DFT results

Within HSE06-D3//r2SCAN+rVV10, (1,5-cyclooctadiene)(ethylcyclopentadienyl)iridium adsorbed on α-cristobalite SiO2(101) with 4.9 single silanols per nm² (molecular adsorption, coverage 0.61 nm⁻²) (remark: the same calculation in r2SCAN+rVV10 missed its lab check) is found to have an energy of adsorption, negative when adsorption is favorable of -1.12 eV.